Relaxed structures from a DFT study of these cases:
- an N vacancy with added 2 H near the interface of SiO2 on the polar faces of Al0.25Ga0.75N
- an N vacancy near the interface of SiO2 on the polar faces of Al0.25Ga0.75N

They can include metastable forms and reference structures, such as a clean host or a free molecule. Learned potentials proposed many of the starting structures, and made any amorphous part.

A periodic cell (Al20Ga59H8N74O73Si33, charge -2, net moment 1 μB), relaxed in r2SCAN:
267
Lattice="11.4786 0 0 -0.4415 11.4701 0 0.8757 -0.6175 24.9292" pbc="T T T"
N 2.348 8.827 0.417
N 8.53 7.16 0.485
N 4.67 11.058 0.543
N 9.457 4.146 0.64
N 6.288 4.883 0.707
N 3.346 5.705 0.682
N 0.21 6.432 0.667
N 5.461 7.929 0.651
N 1.931 0.412 0.835
N 7.277 1.9 0.823
N 1.089 3.383 0.81
N 10.802 9.548 0.81
N 7.832 10.332 0.825
N 10.431 1.124 0.889
N 4.184 2.683 0.903
Ga 8.08 5.385 1.236
Ga 1.972 7.018 1.245
Ga 10.346 7.697 1.214
Ga 4.143 9.297 1.195
Ga 6.835 0.085 1.323
Ga 3.795 0.84 1.287
Ga 11.21 4.686 1.312
Al 5.07 6.165 1.348
Ga 7.263 8.514 1.286
Al 1.103 10.058 1.25
Al 0.649 1.649 1.435
Ga 9.068 2.382 1.375
Ga 2.843 3.96 1.399
Al 9.544 10.847 1.407
Ga 5.957 3.159 1.466
N 3.795 0.841 3.244
N 11.242 4.676 3.246
N 8.1 5.428 3.206
N 5.072 6.203 3.242
N 2.043 6.996 3.218
N 10.347 7.702 3.177
N 7.227 8.469 3.219
N 4.177 9.215 3.179
N 1.175 9.969 3.158
N 6.84 0.08 3.259
N 0.7 1.633 3.289
N 9.043 2.395 3.308
N 2.878 3.981 3.324
N 9.523 10.783 3.267
N 5.967 3.192 3.368
Al 5.493 7.974 3.84
Ga 10.859 9.485 3.834
Ga 2.025 0.312 3.862
Ga 10.398 1.112 3.903
Ga 7.274 1.868 3.934
Ga 4.186 2.632 3.938
Ga 1.104 3.425 3.931
Ga 9.467 4.198 3.902
Al 6.386 4.955 3.896
Al 3.33 5.728 3.891
Ga 0.239 6.464 3.861
Ga 8.587 7.203 3.862
Al 2.457 8.745 3.855
Ga 7.736 10.264 3.872
Ga 4.641 11.01 3.896
N 5.503 8.005 5.736
N 2.036 0.315 5.793
N 10.407 1.102 5.821
N 1.08 3.433 5.848
N 9.534 4.208 5.833
N 6.407 4.941 5.777
N 3.309 5.726 5.783
N 0.283 6.428 5.82
N 8.616 7.216 5.798
N 2.503 8.714 5.762
N 10.87 9.484 5.765
N 7.722 10.291 5.804
N 4.691 10.988 5.838
N 7.267 1.831 5.851
N 4.185 2.614 5.865
Al 6.864 0.066 6.43
Ga 0.717 1.605 6.445
Ga 9.059 2.391 6.413
Al 2.024 6.971 6.417
Ga 10.396 7.715 6.434
Ga 7.277 8.491 6.442
Al 4.237 9.242 6.437
Ga 1.157 9.999 6.434
Ga 9.53 10.76 6.404
Ga 3.799 0.796 6.517
Ga 5.96 3.161 6.488
Ga 2.864 3.927 6.475
Al 11.273 4.679 6.453
Ga 8.157 5.439 6.497
Ga 5.093 6.217 6.469
N 6.927 0.086 8.282
N 9.062 2.395 8.311
N 11.279 4.65 8.335
N 2.039 6.957 8.31
N 4.307 9.203 8.325
N 9.576 10.748 8.32
N 0.764 1.559 8.361
N 5.92 3.186 8.431
N 2.898 3.875 8.403
N 8.112 5.412 8.438
N 5.154 6.196 8.426
N 10.384 7.725 8.363
N 7.273 8.462 8.377
N 1.186 10.042 8.367
N 3.794 0.803 8.459
Ga 10.409 1.11 8.882
Ga 7.298 1.881 8.968
Al 4.178 2.589 9.014
Ga 9.502 4.15 9.015
Ga 3.369 5.661 9.027
Ga 0.24 6.447 8.952
Al 5.566 7.957 9.045
Ga 2.524 8.763 8.953
Ga 10.906 9.496 9.033
Ga 7.801 10.262 8.95
Al 2.041 0.31 9.062
Ga 1.114 3.348 9.068
Al 6.391 4.911 9.123
Ga 8.619 7.21 9.069
Ga 4.785 11.001 9.165
N 10.322 1.176 10.748
N 4.089 2.629 10.838
N 1.851 0.292 10.912
N 7.292 1.872 10.899
N 9.489 4.089 10.93
N 0.29 6.482 10.876
N 5.573 7.97 10.937
N 2.554 8.725 10.904
N 7.877 10.267 10.874
N 1.028 3.267 11.024
N 3.299 5.718 10.987
N 8.646 7.194 10.996
N 10.924 9.496 10.98
N 6.371 4.889 11.077
Al 2.013 6.99 11.217
Ga 6.818 0.015 11.309
Ga 9.65 10.861 11.396
Al 9.037 2.331 11.507
Ga 11.266 4.667 11.527
Al 0.532 1.441 11.563
Ga 5.848 3.018 11.556
Ga 8.207 5.387 11.636
Ga 7.358 8.518 11.626
Al 4.274 9.223 11.572
Ga 2.811 3.868 11.674
Ga 10.417 7.727 11.705
Ga 1.228 10.003 11.692
Ga 5.065 6.214 11.775
Ga 3.438 1.104 11.992
H 4.216 -0.298 12.133
O 11.278 0.423 12.975
O 6.788 -0.178 13.093
O 5.254 2.192 13.109
H 4.503 9.199 13.1
O 9.243 2.041 13.208
H 2.826 4.021 13.191
H 10.518 7.835 13.225
O 11.36 5.155 13.272
O 8.661 5.299 13.386
O 7.514 8.88 13.41
O 1.665 9.572 13.429
O 4.915 6.227 13.622
Si 10.071 0.913 14.007
Si 7.233 10.339 14.04
Si 10.051 5.28 14.187
O 8.7 11.076 14.32
Si 5.246 2.433 14.685
Si 2.603 9.385 14.716
O 3.286 7.914 14.827
O 3.721 10.559 14.843
O 6.382 3.592 14.861
Si 4.112 6.536 14.988
O 3.76 2.87 15.175
O 10.111 4.036 15.223
O 10.077 6.587 15.195
O 2.968 5.388 15.267
O 10.757 1.504 15.356
O 6.358 10.243 15.418
O 5.636 1.143 15.582
O 1.157 3.361 15.653
Si 4.971 11.017 15.749
Si 2.688 3.89 15.808
Si 11.081 2.988 15.939
O 7.749 5.653 15.975
O 1.739 9.518 16.08
Si 7.121 4.152 16.16
Si 8.936 6.738 16.308
O 5.046 6.613 16.377
O 8.54 8.315 16.507
O 8.131 3.038 16.748
O 10.756 9.789 16.728
O 5.95 4.313 17.28
Si 0.764 9.465 17.316
Si 9.294 9.481 17.347
O 4.576 10.663 17.286
O 2.933 3.896 17.397
O 10.63 3.018 17.525
O 8.357 10.788 17.58
Si 5.556 5.82 17.72
O 9.457 6.3 17.788
Si 9.083 2.984 18.057
O 0.827 8.002 18.054
O 1.212 10.607 18.405
O 6.891 6.335 18.559
Si 5.163 -0.339 18.811
Si 3.062 4.686 18.771
O 4.341 5.69 18.784
Si 8.28 0.108 18.917
O 8.828 1.621 18.877
Si 8.413 5.826 18.933
O 9.688 9.019 18.865
O 8.625 4.213 19.035
O 1.754 5.614 19.005
O 6.693 0.088 19.062
O 4.269 0.999 19.052
Si 1.289 7.125 19.337
O 3.238 3.495 19.849
O 4.289 9.875 19.768
Si 1.504 -0.317 19.926
O 2.547 7.876 20.017
Si 3.452 1.918 20.114
O 1.969 1.22 20.152
Si 9.754 9.913 20.218
O 8.431 10.831 20.241
O 8.862 6.489 20.334
O 10.997 10.943 20.35
O 11.533 6.945 20.382
Si 3.176 9.185 20.721
O 1.992 10.276 20.922
Si 10.114 7.171 21.093
O 9.863 8.756 21.328
O 4.344 1.917 21.466
O 5.835 -0.243 22.033
O 3.656 8.709 22.211
Si 5.272 1.166 22.537
O 10.115 6.489 22.59
O 6.167 8.636 23.112
O 5.398 4.202 23.183
O 11.516 4.282 23.227
O 1.61 7.301 23.208
O 6.47 1.944 23.315
O 10.259 1.907 23.334
O 8.822 4.085 23.34
O 2.797 4.689 23.308
O 7.421 6.241 23.378
O 8.244 -0.571 23.526
O 1.593 0.86 23.451
O 4.703 6.615 23.503
Si 2.745 8.373 23.533
Ga 6.051 10.379 23.48
Ga 1.234 5.564 23.646
O 8.72 8.319 23.605
O 10.373 10.331 23.589
O 4.168 0.634 23.681
Ga 7.059 3.717 23.695
Si 8.968 6.736 23.699
O 2.024 9.844 23.687
Ga 11.329 0.576 23.845
Si 10.256 3.453 23.756
Si 4.246 5.073 23.814
Si 6.177 7.24 23.807
Si 2.758 -0.068 24.008
Si 8.9 9.854 23.988
H 8.119 1.252 24.727
H 1.996 2.753 24.715
H 11.628 9.017 24.719
H 5.154 2.104 24.82

A periodic cell (Al20Ga59H8N74O73Si33, charge +3), relaxed in r2SCAN:
267
Lattice="11.4786 0 0 -0.4415 11.4701 0 0.8757 -0.6175 24.9292" pbc="T T T"
N 8.482 7.162 0.497
N 2.292 8.822 0.474
N 4.615 11.049 0.6
N 9.397 4.143 0.696
N 3.288 5.702 0.73
N 0.154 6.431 0.715
N 5.407 7.921 0.703
N 6.231 4.88 0.761
N 1.873 0.397 0.888
N 10.368 1.117 0.943
N 7.218 1.886 0.887
N 1.028 3.379 0.859
N 10.743 9.543 0.859
N 7.772 10.313 0.859
N 4.124 2.678 0.975
Ga 8.022 5.391 1.247
Ga 10.283 7.693 1.23
Ga 4.086 9.289 1.218
Ga 3.737 0.828 1.308
Ga 11.149 4.685 1.335
Ga 1.914 7.013 1.269
Ga 7.21 8.501 1.301
Al 1.04 10.048 1.282
Ga 6.781 0.066 1.351
Ga 9.01 2.377 1.401
Ga 2.778 3.962 1.425
Al 5.01 6.16 1.379
Al 9.479 10.839 1.434
Al 0.587 1.641 1.459
Ga 5.904 3.157 1.5
N 10.274 7.703 3.228
N 1.098 9.962 3.213
N 6.771 0.067 3.332
N 3.726 0.833 3.316
N 0.625 1.626 3.333
N 11.171 4.673 3.295
N 8.033 5.433 3.251
N 5.002 6.202 3.293
N 1.97 6.993 3.272
N 7.158 8.466 3.264
N 4.104 9.211 3.255
N 9.447 10.776 3.322
N 8.976 2.387 3.36
N 5.909 3.192 3.424
N 2.805 3.984 3.372
Ga 1.939 0.303 3.86
Ga 10.324 1.105 3.921
Ga 7.213 1.864 3.948
Ga 4.12 2.647 3.923
Ga 1.03 3.418 3.937
Ga 9.392 4.196 3.909
Al 6.32 4.963 3.913
Al 3.259 5.734 3.91
Ga 0.165 6.462 3.868
Ga 8.513 7.204 3.881
Al 5.427 7.966 3.857
Al 2.374 8.736 3.877
Ga 10.783 9.481 3.859
Ga 7.669 10.246 3.898
Ga 4.572 10.998 3.912
N 1.931 0.307 5.83
N 6.33 4.958 5.829
N 3.233 5.74 5.837
N 5.421 7.998 5.789
N 2.399 8.706 5.827
N 10.789 9.492 5.832
N 10.324 1.088 5.879
N 7.202 1.829 5.904
N 4.119 2.645 5.885
N 1.001 3.416 5.884
N 9.446 4.198 5.871
N 0.189 6.427 5.87
N 8.521 7.229 5.854
N 7.641 10.276 5.883
N 4.604 10.983 5.98
Al 6.821 0.079 6.426
Ga 3.668 0.86 6.407
Ga 8.994 2.388 6.428
Ga 2.778 3.942 6.445
Al 11.187 4.667 6.436
Al 1.921 6.957 6.436
Ga 10.302 7.718 6.435
Al 4.127 9.186 6.417
Ga 9.446 10.754 6.438
Ga 0.622 1.6 6.457
Ga 5.904 3.171 6.459
Ga 8.093 5.445 6.499
Ga 5.014 6.223 6.495
Ga 7.176 8.478 6.488
Ga 1.07 10 6.46
N 11.192 4.619 8.332
N 6.809 0.096 8.382
N 3.681 0.876 8.431
N 0.68 1.536 8.424
N 8.991 2.364 8.366
N 5.879 3.205 8.438
N 2.82 3.881 8.401
N 1.931 6.935 8.376
N 10.269 7.747 8.397
N 4.168 9.185 8.396
N 9.448 10.736 8.41
N 8.056 5.426 8.471
N 5.064 6.232 8.528
N 7.114 8.458 8.49
N 1.108 10.056 8.467
Ga 4.573 11.025 8.539
Ga 10.332 1.092 8.928
Al 4.138 2.66 8.932
Ga 0.086 6.419 8.902
Ga 7.231 1.919 8.983
Ga 1.039 3.354 9.029
Ga 9.429 4.14 9.006
Ga 3.284 5.642 9.015
Ga 2.39 8.716 8.998
Ga 10.806 9.492 9.039
Ga 7.671 10.233 8.98
Al 1.984 0.336 9.055
Al 6.343 4.932 9.092
Ga 8.514 7.223 9.095
Al 5.413 7.985 9.192
N 10.328 1.102 10.846
N 4.126 2.711 10.783
N 11.552 6.417 10.827
N 9.436 4.059 10.932
N 2.08 0.346 11.041
N 7.284 1.916 10.973
N 0.998 3.253 10.994
N 3.2 5.663 11.037
N 2.332 8.555 10.984
N 7.67 10.257 10.955
N 6.363 4.888 11.056
Al 1.79 6.815 11.116
N 8.517 7.248 11.051
N 10.86 9.54 11.052
N 5.306 8.033 11.248
H 5.142 -0.083 11.268
Ga 9.49 10.803 11.371
Ga 6.916 0.154 11.467
Ga 11.19 4.618 11.521
Ga 3.783 1.086 11.634
Al 0.564 1.488 11.584
Al 9.068 2.34 11.568
Ga 5.852 3.083 11.55
Ga 8.193 5.393 11.636
Ga 1.199 10.013 11.616
Ga 2.731 3.856 11.663
Ga 5.017 6.082 11.75
Ga 10.328 7.704 11.736
Ga 7.2 8.489 11.749
Al 3.74 8.628 12.197
O 5.078 1.939 13.074
O 11.669 0.79 13.155
O 9.276 1.967 13.249
H 2.811 3.643 13.17
O 11.441 5.145 13.239
H 10.543 7.861 13.244
O 2.591 9.854 13.151
O 7.022 -0.059 13.323
O 8.743 5.322 13.34
O 7.407 8.93 13.524
O 5.096 5.897 13.575
H 6.622 0.665 13.835
Si 10.306 0.995 14.031
O 3.589 7.859 14.068
O 9.072 10.97 14.062
Si 10.127 5.269 14.163
Si 7.569 10.333 14.246
Si 5.168 2.409 14.676
O 6.401 3.48 14.685
Si 3.018 9.346 14.678
Si 4.228 6.406 14.819
O 4.342 10.201 14.901
O 10.111 3.985 15.129
O 2.956 5.433 15.109
O 3.727 2.902 15.161
O 10.177 6.566 15.158
O 5.643 1.097 15.51
O 10.727 1.502 15.496
O 1.135 3.401 15.624
O 6.813 10.523 15.655
Si 2.643 3.96 15.782
O 7.774 5.711 15.797
O 2.021 9.224 15.891
Si 11.066 3.029 15.986
Si 7.126 4.209 15.979
Si 5.28 11.002 15.957
Si 8.997 6.749 16.238
O 5.003 6.774 16.214
O 8.731 8.369 16.412
O 11.074 9.623 16.635
O 8.089 3.123 16.677
O 5.86 4.449 16.97
O 2.912 4.046 17.334
Si 1.061 9.275 17.251
Si 9.594 9.445 17.306
O 4.706 10.641 17.385
O 10.581 3.165 17.532
O 8.791 10.842 17.519
Si 5.566 5.928 17.569
O 9.46 6.265 17.706
Si 9.018 3.063 18.024
O 1.1 7.83 17.989
O 1.586 10.448 18.251
O 6.911 6.41 18.371
O 4.382 5.798 18.642
O 8.795 1.663 18.77
Si 3.187 4.697 18.769
O 9.917 8.952 18.813
Si 8.562 0.077 18.853
Si 8.399 5.88 18.877
O 7.008 -0.247 18.98
O 8.513 4.261 19.001
Si 4.992 10.982 18.967
O 4.677 0.912 19.239
O 1.881 5.525 19.213
Si 1.39 7.05 19.413
Si 1.8 -0.356 19.746
O 3.597 3.445 19.682
O 2.196 1.213 19.829
O 4.529 9.681 19.822
Si 3.672 1.884 20.08
O 2.574 7.883 20.116
O 8.854 6.579 20.248
Si 10.016 9.883 20.157
O 11.311 10.84 20.152
O 8.778 10.904 20.183
O 11.538 6.898 20.323
Si 3.324 9.148 20.785
O 2.284 10.388 20.852
Si 10.133 7.165 21.066
O 10.009 8.767 21.306
O 4.274 1.937 21.573
O 5.797 -0.222 22.054
O 3.678 8.705 22.308
O 10.053 6.461 22.546
Si 5.225 1.168 22.613
O 5.356 4.199 23.225
O 1.578 7.292 23.241
O 6.152 8.637 23.174
O 11.465 4.283 23.289
O 6.417 1.934 23.411
O 10.194 1.906 23.394
O 8.773 4.104 23.4
O 2.751 4.673 23.353
O 7.375 6.245 23.412
O 1.552 0.867 23.515
Ga 6.01 10.381 23.5
O 8.196 -0.563 23.581
O 4.655 6.612 23.557
O 8.723 8.321 23.586
Si 2.704 8.366 23.581
O 10.334 10.338 23.64
Ga 7.012 3.715 23.731
Ga 1.194 5.557 23.678
Si 8.932 6.732 23.684
O 1.97 9.834 23.712
O 4.14 0.595 23.756
Si 10.203 3.454 23.8
Si 4.199 5.066 23.849
Si 6.132 7.233 23.846
Ga 11.28 0.583 23.882
Si 2.709 -0.082 24.049
Si 8.856 9.85 24.008
H 8.055 1.238 24.789
H 1.935 2.747 24.762
H 11.566 9.021 24.766
H 5.106 2.1 24.89

A periodic cell (Al20Ga59H8N74O73Si33, charge -1), relaxed in r2SCAN:
267
Lattice="11.4786 0 0 -0.4415 11.4701 0 0.8757 -0.6175 24.9292" pbc="T T T"
N 2.263 8.846 0.414
N 8.454 7.191 0.493
N 9.361 4.165 0.65
N 4.583 11.061 0.555
N 6.204 4.9 0.714
N 3.258 5.724 0.688
N 0.119 6.452 0.665
N 5.389 7.933 0.656
N 1.832 0.416 0.834
N 7.181 1.91 0.832
N 0.994 3.401 0.814
N 10.718 9.567 0.808
N 7.742 10.325 0.806
N 10.335 1.143 0.897
N 4.089 2.706 0.924
Ga 7.989 5.411 1.235
Ga 1.88 7.036 1.236
Ga 10.257 7.717 1.212
Ga 4.055 9.298 1.19
Ga 6.751 0.091 1.319
Ga 3.7 0.854 1.275
Ga 11.114 4.706 1.307
Ga 7.174 8.522 1.294
Al 1.012 10.069 1.257
Al 0.554 1.664 1.43
Ga 8.968 2.399 1.37
Ga 2.743 3.984 1.403
Al 4.979 6.178 1.353
Al 9.446 10.86 1.396
Ga 5.866 3.176 1.47
N 3.679 0.863 3.244
N 11.125 4.699 3.248
N 7.983 5.454 3.213
N 1.929 7.02 3.221
N 10.23 7.725 3.18
N 7.106 8.491 3.231
N 4.06 9.231 3.184
N 1.059 9.989 3.167
N 6.724 0.099 3.262
N 0.584 1.656 3.288
N 8.923 2.417 3.308
N 2.762 4.008 3.331
N 4.958 6.226 3.252
N 9.398 10.802 3.263
N 5.856 3.216 3.378
Al 5.369 7.996 3.849
Ga 10.735 9.509 3.826
Ga 1.906 0.336 3.852
Ga 10.276 1.135 3.884
Ga 7.157 1.887 3.934
Ga 4.071 2.659 3.924
Ga 0.987 3.448 3.923
Ga 9.347 4.22 3.892
Al 6.267 4.981 3.901
Al 3.213 5.755 3.892
Ga 0.123 6.489 3.851
Ga 8.466 7.227 3.86
Al 2.338 8.765 3.858
Ga 7.612 10.284 3.876
Ga 4.521 11.027 3.886
N 1.887 0.346 5.789
N 10.26 1.128 5.807
N 0.947 3.461 5.849
N 9.392 4.23 5.83
N 6.263 4.977 5.793
N 3.176 5.761 5.794
N 0.143 6.461 5.817
N 8.465 7.246 5.802
N 5.348 8.036 5.758
N 2.359 8.743 5.777
N 10.717 9.516 5.76
N 7.563 10.314 5.818
N 4.54 11.013 5.839
N 7.13 1.856 5.862
N 4.054 2.651 5.859
Al 6.702 0.096 6.431
Ga 0.558 1.633 6.426
Ga 8.925 2.413 6.411
Al 11.131 4.71 6.428
Al 1.881 6.998 6.417
Ga 10.246 7.745 6.415
Ga 1.002 10.028 6.417
Ga 9.373 10.793 6.385
Ga 3.652 0.838 6.475
Ga 5.827 3.193 6.482
Ga 2.734 3.962 6.458
Ga 8.021 5.466 6.487
Ga 4.95 6.252 6.492
Ga 7.119 8.51 6.452
Al 4.083 9.276 6.455
N 6.712 0.121 8.299
N 8.917 2.413 8.32
N 11.123 4.684 8.307
N 1.882 6.985 8.319
N 10.206 7.76 8.345
N 9.367 10.784 8.302
N 3.614 0.873 8.418
N 0.575 1.594 8.352
N 5.781 3.229 8.438
N 2.765 3.92 8.399
N 7.965 5.438 8.432
N 7.071 8.474 8.404
N 4.118 9.262 8.375
N 0.99 10.08 8.355
N 4.994 6.246 8.481
Ga 10.234 1.113 8.909
Ga 0.063 6.483 8.916
Ga 7.593 10.286 8.915
Al 1.867 0.353 8.983
Ga 7.152 1.912 8.963
Al 4.043 2.643 8.988
Ga 0.969 3.4 9.001
Ga 9.355 4.179 8.998
Ga 3.208 5.699 9.049
Ga 2.315 8.801 8.959
Ga 10.689 9.539 9.001
Al 6.256 4.954 9.127
Ga 8.45 7.233 9.06
Al 5.36 8.013 9.111
Ga 4.55 11.078 9.143
N 1.798 0.367 10.847
N 10.183 1.134 10.808
N 4.001 2.632 10.844
N 11.551 6.502 10.831
N 7.577 10.28 10.822
N 7.185 1.894 10.891
N 0.92 3.33 10.938
N 9.36 4.111 10.914
N 2.247 8.735 10.896
N 10.639 9.563 10.928
N 8.455 7.218 10.993
N 6.261 4.927 11.092
N 3.13 5.733 11.054
N 5.309 8.023 11.082
Al 1.776 6.976 11.227
Ga 6.607 0.082 11.327
Al 0.441 1.554 11.449
Ga 9.306 10.839 11.44
Al 8.92 2.368 11.512
Ga 11.13 4.689 11.494
Ga 3.501 0.934 11.588
Ga 5.78 3.067 11.565
Ga 7.165 8.532 11.612
Ga 2.668 3.87 11.669
Ga 8.117 5.412 11.688
Ga 10.231 7.774 11.68
Ga 0.906 10.089 11.677
Ga 4.932 6.167 11.841
Al 3.852 8.953 11.799
H 3.85 0.15 12.858
O 6.684 -0.255 13.102
O 11.608 1.097 13.091
O 9.175 2.2 13.224
O 5.433 2.289 13.159
H 2.708 3.759 13.192
O 11.402 5.171 13.223
H 10.428 7.86 13.194
H 0.898 10.031 13.203
O 8.722 5.333 13.403
O 3.222 8.868 13.377
O 7.529 8.894 13.37
O 8.949 11.12 13.58
O 4.967 6.242 13.682
Si 10.204 1.152 13.879
Si 7.394 10.407 13.888
Si 10.125 5.265 14.196
Si 5.398 2.437 14.738
Si 3.245 9.114 14.978
O 6.48 3.613 15.05
O 4.227 10.374 15.127
O 3.865 2.743 15.18
O 10.264 4.006 15.209
Si 4.373 6.304 15.186
O 10.197 6.548 15.228
O 3.112 5.258 15.277
O 10.628 1.464 15.415
O 6.923 10.503 15.437
O 5.856 1.172 15.635
O 1.274 3.214 15.642
O 3.799 7.754 15.604
Si 2.797 3.759 15.823
O 1.86 9.397 15.801
Si 11.18 2.921 15.948
Si 5.454 11.061 15.904
O 8.003 5.469 16.149
Si 7.34 3.982 16.345
O 5.43 6.118 16.428
Si 9.125 6.633 16.418
O 8.686 8.205 16.61
O 10.918 9.667 16.725
O 8.384 2.845 16.825
Si 0.985 9.364 17.165
O 3.097 3.802 17.398
Si 9.479 9.364 17.431
O 5.192 10.674 17.444
O 10.861 2.982 17.553
O 6.302 4.037 17.606
O 8.563 10.679 17.736
Si 5.844 5.56 17.901
O 9.712 6.229 17.88
O 1.065 7.943 17.988
Si 9.342 2.871 18.142
O 1.51 10.533 18.194
O 7.138 6.198 18.7
Si 3.231 4.615 18.765
O 1.949 5.577 18.946
O 4.545 5.571 18.851
O 9.899 8.864 18.922
Si 5.52 -0.371 18.99
O 9.182 1.519 18.997
Si 8.682 5.724 19.031
Si 8.572 0.032 19.094
O 4.546 0.924 19.135
O 8.899 4.113 19.105
Si 1.493 7.08 19.307
O 7.003 0.112 19.381
Si 1.747 -0.377 19.712
O 3.391 3.438 19.841
O 4.574 9.781 19.822
O 2.128 1.179 19.92
O 2.748 7.842 19.982
Si 3.601 1.862 20.077
O 11.255 10.853 20.145
Si 10.045 9.799 20.241
O 9.115 6.414 20.422
O 11.764 6.848 20.392
O 8.731 10.712 20.384
Si 3.368 9.147 20.708
O 2.221 10.286 20.771
Si 10.373 7.102 21.163
O 10.24 8.698 21.387
O 4.317 1.898 21.52
O 5.76 -0.257 22.08
O 3.671 8.699 22.251
Si 5.231 1.159 22.597
O 10.227 6.48 22.693
O 6.167 8.631 23.123
O 5.326 4.176 23.208
O 1.563 7.312 23.194
O 8.763 4.107 23.334
O 11.49 4.227 23.257
O 2.731 4.717 23.306
O 6.434 1.935 23.364
O 10.153 1.91 23.352
O 7.415 6.261 23.376
O 8.172 -0.556 23.537
O 1.523 0.888 23.456
O 4.684 6.603 23.499
O 8.736 8.339 23.517
Si 2.683 8.397 23.523
Ga 5.989 10.36 23.51
Ga 1.156 5.577 23.641
O 1.964 9.87 23.628
O 10.309 10.365 23.594
O 4.106 0.648 23.73
Ga 7.002 3.724 23.702
Si 8.967 6.761 23.687
Ga 11.257 0.605 23.849
Si 10.185 3.457 23.762
Si 4.183 5.079 23.814
Si 6.149 7.232 23.808
Si 2.682 -0.052 24.005
Si 8.836 9.866 23.966
H 8.013 1.265 24.736
H 1.9 2.775 24.718
H 11.543 9.037 24.716
H 5.054 2.141 24.841
